DFT results

ZrGe3O8 [Immm], hafnium-on-germanium substitution (site 2 of 2), 1 in 6 / r2SCAN / unit-cell edge length a 6.078 Å / unit cell dimension b 6.436 Å / unit-cell parameter c 6.543 Å / ⟨d⟩ from the doped site to its 6 NNs 2.047 Å / per-atom volume change ΔV/V_0 3.649 %
BaCdSnH2 [P3m1] / PBEsol / unit-cell edge length a 4.846 Å / unit-cell parameter c 4.861 Å
CaCuAlSb2 [P3m1] / PBEsol / unit-cell edge length a 4.395 Å / unit-cell parameter c 7.577 Å / ρ 4.900 g/cc / mean nearest-neighbour distance 2.697 Å / shortest nearest-neighbor distance 2.553 Å
Sr2HfTiO6 [P4/mmm] / PBEsol / unit-cell edge length a 5.640 Å / unit-cell parameter c 4.019 Å / ρ 6.464 g/cc / mean nearest-neighbour distance 2.137 Å / avg. distance from Sr to its 12 NNs 2.828 Å
Y2AlSi2 [Immm], indium-on-aluminum substitution, 14.3% In / r2SCAN / unit-cell edge length a 4.096 Å / unit cell dimension b 5.745 Å / unit-cell parameter c 8.741 Å / ⟨d⟩ from the doped site to its 4 NNs 2.734 Å / per-atom volume change ΔV/V_0 1.129 %
Li4MgHg2Ge [R3m] / PBEsol / unit-cell edge length a 4.566 Å / unit-cell parameter c 22.80 Å
TiAl4, (001) slab, about 10 Å thick ({310} on the underlying cubic axes) / PBE / unit-cell edge length a 3.277 Å / unit cell dimension b 9.759 Å / mean nearest-neighbour distance 2.720 Å / vertical height h between the lowest and highest atoms 8.662 Å
RuV2WO10 [Pmn2_1] / r2SCAN / unit-cell edge length a 5.471 Å / unit cell dimension b 11.64 Å / unit-cell parameter c 6.788 Å / ρ 4.202 g/cc / mean nearest-neighbour distance 1.752 Å / avg. distance from Ru to its 4 NNs 1.797 Å
Pb2SeS, freestanding sheet / r2SCAN / unit-cell edge length a 4.310 Å / mean nearest-neighbour distance 2.724 Å / vertical height h between the lowest and highest atoms 2.883 Å / avg. distance from Se to its 5 NNs 2.997 Å / avg. distance from S to its 5 NNs 2.972 Å
ZrCoNiSi2 [I-4m2], tantalum-on-zirconium substitution, 1 in 5 / PBEsol / unit-cell edge length a 3.673 Å / unit-cell parameter c 9.726 Å / ⟨d⟩ from the doped site to its 16 NNs 2.936 Å / per-atom volume change ΔV/V_0 -1.373 %
Al5As4Sb [I-4m2] / PBEsol / unit-cell edge length a 4.091 Å / unit-cell parameter c 28.82 Å / ρ 3.830 g/cc / mean nearest-neighbour distance 2.489 Å / shortest nearest-neighbor distance 2.474 Å
niccolite (nickel monoarsenide) / PBE / unit-cell edge length a 3.649 Å / unit-cell parameter c 5.047 Å / ρ 7.627 g/cc / mean nearest-neighbour distance 2.455 Å / shortest nearest-neighbor distance 2.455 Å; vs measured: a = 3.6, c = 5 Å (NiAs type), density = 7.79 g/cm³ (nickeline)
H-phase Ti2AlN, indium-on-aluminum substitution, 1 in 8 / r2SCAN / unit-cell edge length a 2.990 Å / unit-cell parameter c 13.70 Å / ⟨d⟩ from the doped site to its 12 NNs 2.933 Å / per-atom volume change ΔV/V_0 1.179 %
scheelite calcium tungsten oxide / PBE / unit-cell edge length a 5.315 Å / unit-cell parameter c 11.52 Å / ρ 5.875 g/cc / mean nearest-neighbour distance 1.919 Å / shortest nearest-neighbor distance 1.809 Å; vs measured: a = 5.242, c = 11.372 Å (scheelite, 298 K, X-ray diffraction), density = 6 g/cm³ (scheelite, specific gravity)
MgZnSe2 [R3m], lithium-on-magnesium substitution, 1 in 7 / PBE / unit-cell edge length a 4.117 Å / unit-cell parameter c 20.45 Å / ⟨d⟩ from the doped site to its 4 NNs 2.508 Å / per-atom volume change ΔV/V_0 -0.958 %
W2Se3Te [C2/m] / PBE+D3(BJ) / unit-cell edge length a 26.75 Å / unit cell dimension b 3.336 Å / unit-cell parameter c 5.762 Å / ρ 9.655 g/cc / mean nearest-neighbour distance 2.566 Å / lattice parameter β (conventional cell) 101.5 degrees